Simulation summary

[r²SCAN with spin–orbit coupling] CsLi2TlBr6 (P1): spin-splitting energy ΔE (VB) = 6 meV, VB spin-splitting coefficient α = 0.17 eV Å, spin-orbit-induced spin splitting in the conduction band = 0.00 meV, coefficient α of the linear-in-k spin splitting in the conduction band = 0.06 eV Å
[r²SCAN with spin–orbit coupling] Al₄Mg₂Si₅O₁₈ (Cccm, orthorhombic): spin-splitting energy ΔE (VB) = 0.00 meV, VB spin-splitting coefficient α = 0.00 eV Å, spin-orbit-induced spin splitting in the conduction band = 0.00 meV, coefficient α of the linear-in-k spin splitting in the conduction band = 0.00 eV Å
[r²SCAN with spin–orbit coupling] RhBa₆N₂Cl₃ (C2/m, monoclinic): spin-splitting energy ΔE (VB) = 0.00 meV, VB spin-splitting coefficient α = 0.00 eV Å, spin-orbit-induced spin splitting in the conduction band = 0.00 meV, coefficient α of the linear-in-k spin splitting in the conduction band = 0.00 eV Å
[r²SCAN with spin–orbit coupling] TaRb₂OF₅ (I4mm, tetragonal): spin-splitting energy ΔE (VB) = 33 meV, spin-orbit-induced spin splitting in the conduction band = 0.00 meV
[r²SCAN with spin–orbit coupling] RbPO3 (P21/c): spin-splitting energy ΔE (VB) = 0.00 meV, VB spin-splitting coefficient α = 0.00 eV Å, spin-orbit-induced spin splitting in the conduction band = 0.00 meV, coefficient α of the linear-in-k spin splitting in the conduction band = 0.00 eV Å
[r²SCAN with spin–orbit coupling] Ga₂MgTe₄ (I-42m, tetragonal): spin-splitting energy ΔE (VB) = 0.00 meV, VB spin-splitting coefficient α = 0.25 eV Å, spin-orbit-induced spin splitting in the conduction band = 0.00 meV, coefficient α of the linear-in-k spin splitting in the conduction band = 0.25 eV Å
[r²SCAN with spin–orbit coupling] AlLiRb₂P₂ (Ibam, orthorhombic): spin-splitting energy ΔE (VB) = 0.00 meV, VB spin-splitting coefficient α = 0.00 eV Å, spin-orbit-induced spin splitting in the conduction band = 0.00 meV, coefficient α of the linear-in-k spin splitting in the conduction band = 0.00 eV Å
[r²SCAN with spin–orbit coupling] beta-BaO₂H₂: spin-splitting energy ΔE (VB) = 0.00 meV, VB spin-splitting coefficient α = 0.00 eV Å, spin-orbit-induced spin splitting in the conduction band = 0.00 meV, coefficient α of the linear-in-k spin splitting in the conduction band = 0.00 eV Å